| Compound | Space group | Case | Functional | Result |
|---|---|---|---|---|
| rucklidgeite (Bi<sub>2</sub>PbTe<sub>4</sub>) | - | temperature: 300 | Boltzmann equation in r²SCAN+rVV10 | mean lattice thermal conductivity at 300 K by the Boltzmann equation in r2SCAN 1.27 W/(m K); lattice thermal conductivity in its worst direction at 300 K by the Boltzmann equation in r2SCAN 0.73 W/(m K); ratio of the best direction's lattice thermal conductivity to the worst's at 300 K by the Boltzmann equation in r2SCAN 2.11; mean width of the phonons, as a share of their frequency, at 300 K by the Boltzmann equation in r2SCAN 2.52 %; share of the lattice thermal conductivity that is tunnelling between modes at 300 K by the Boltzmann equation in r2SCAN 11.58 % |
| Ca<sub>2</sub>PbS<sub>3</sub> | Cmcm, no. 63 | - | r²SCAN+rVV10 | density-of-states mass of the electrons 1.03 mₑ; density-of-states mass of the holes 1.27 mₑ; electrons' least distance to the next band, among the states near their edge 0.00 eV; electron mass in the lightest direction 0.15 mₑ; electron mass in the heaviest direction 3.91 mₑ; distance from the electrons' edge to the other spin's 0.00 eV |
| F<sub>2</sub>O<sub>23</sub>Si<sub>10</sub>Zn<sub>4</sub> (100) | P2<sub>1</sub>2<sub>1</sub>2, no. 18 | - | r2SCAN | surface energy 0.95 J/m2 |
| S<sub>3</sub>Sc<sub>5</sub>Si<sub>2</sub> (001) | C2/m, no. 12 | - | r2SCAN | work function 3.41 eV |